Simulation summary

Crystal	Case	Method	Remark	Result
Cl/Si(100)-(2×1) with Cl-Si-Si-Cl dimers	etch step (*Ge)(*Si)(*SiCl)SiCl + HCl(g) → (*Si)(*SiCl)SiCl2 + *GeH (HCl breaking the Si-Ge back bond; Ge in place of one of the site's Si neighbours), cell area 1.18 nm²	HSE06-D3(BJ)//r2SCAN+rVV10 with a ωB97M-V cluster correction	r2SCAN+rVV10 missed its lab check on barriers	barrier height ΔE‡ above the adsorbed pre-reaction complex 1.87 eV; transition state energy ETS referenced to the free reactants 1.73 eV; reverse barrier height 1.43 eV; effective activation energy Ea,eff (greatest rise from any state to any later state) 1.87 eV
α-cristobalite SiO2(101) surface with a coverage of 4.9 F/nm²	etch step (*O)SiF3 + COF2(g) → *OCOF + SiF4(g) (COF2 breaking the last Si-O back bond; once the site has reacted with 2 HF), cell area 1.63 nm²	r2SCAN+rVV10	this method missed its lab check on barriers	barrier height ΔE‡ above the adsorbed pre-reaction complex 1.98 eV; transition state energy ETS referenced to the free reactants 1.55 eV; E(TS) − E(adsorbed products) 1.97 eV